First-principles data

Hg [P6/mmm], (11-20) surface, 5.6 Å film
functional: GGA-PBEsol
ionisation energy: 4.33 eV

Ga$_{2}$AlP$_{3}$ (11$\bar{2}$0) surface [No. 156], 7.7-Å-thick slab
functional: GGA-PBE
ionisation energy: 5.50 eV

α-Li$_{2}$O (110) surface, 14.7-Å-thick slab
functional: GGA-PBE
ionisation energy: 4.88 eV

Pb3CdS4 [R-3m], (11-20) surface, 4.2 Å film
functional: GGA-PBE
ionisation energy: 4.99 eV

TaNbO$_{5}$ (010) surface [No. 11], 7.7-Å-thick slab
functional: GGA-PBE
ionisation energy: 6.48 eV

ordered Hf$_{0.5}$Zr$_{0.5}$O$_{2}$ (100) surface [No. 59], 7.1-Å-thick slab
functional: PBE0@PBE
ionisation energy: 7.26 eV

c-BN (110) surface, 7.7-Å-thick slab
functional: GGA-PBE
ionisation energy: 6.58 eV

SiTe$_{2}$ (110) surface [No. 122], 11.1-Å-thick slab
functional: GGA-PBE
ionisation energy: 5.42 eV

Cu2InAlO4 [P-3m1], (10-10) surface, 13.3 Å film
functional: GGA-PBEsol
ionisation energy: 4.92 eV

ScInO$_{3}$ (11$\bar{2}$0) surface [No. 161], 5.4-Å-thick slab
functional: GGA-PBEsol
ionisation energy: 6.56 eV

WSTe [No. 164], two-dimensional (2D) nanosheet, N = 5 layers
functional: PBE+D3(BJ)
remark: doubtful
ionisation energy: 4.97 eV

cubic AlP (110) surface, 7.8-Å-thick slab
functional: HSE06 hybrid DFT
ionisation energy: 6.28 eV